{"compound": "BaCaMg2In4", "space_group": "R-3m", "method": "r²SCAN", "imaginary part of the dielectric constant due to interband transitions at 3 eV": 9.4, "imaginary part of the dielectric constant due to interband transitions at 5 eV": 3.3}
{"compound": "Ba2Ag3BiSb4", "space_group": "No. 115", "method": "r²SCAN+rVV10", "imaginary part of the dielectric constant due to interband transitions at 3 eV": 13, "imaginary part of the dielectric constant due to interband transitions at 5 eV": 6.5}
{"compound": "MgHf4SnC2", "space_group": "P-6m2", "method": "r²SCAN", "imaginary part of the dielectric constant due to interband transitions at 0.5 eV": 63, "imaginary part of the dielectric constant due to interband transitions at 0.75 eV": 43, "imaginary part of the dielectric constant due to interband transitions at 1 eV": 23, "imaginary part of the dielectric constant due to interband transitions at 1.25 eV": 21, "imaginary part of the dielectric constant due to interband transitions at 1.5 eV": 18, "imaginary part of the dielectric constant due to interband transitions at 2 eV": 16}
{"compound": "Pd2Pt9Sb", "space_group": "No. 123", "method": "r²SCAN", "imaginary part of the dielectric constant due to interband transitions at 0.5 eV": 142, "imaginary part of the dielectric constant due to interband transitions at 0.75 eV": 101, "imaginary part of the dielectric constant due to interband transitions at 1 eV": 71, "imaginary part of the dielectric constant due to interband transitions at 1.25 eV": 52, "imaginary part of the dielectric constant due to interband transitions at 1.5 eV": 35, "imaginary part of the dielectric constant due to interband transitions at 2 eV": 22}